- monoclinic CuAgO₂(010) slab (C2/m), 4.2 Å slab: LDA electron work function 5.62 eV
- TiSi (Cmmm), (100) surface, 3.6 Å film: LDA electron work function 3.97 eV
- ZrWSi₂, thin (010)-oriented layer, film thickness ~10 Å, plane indexed on the ordered lattice, V replacing the outermost Zr atoms: r2SCAN (remark: doubtful) electron work function 4.31 eV
- niobium carbide, thin (0001)-oriented layer, thickness ≈ 9 Å, Ta substituted for the outermost Nb: WC electron work function 3.46 eV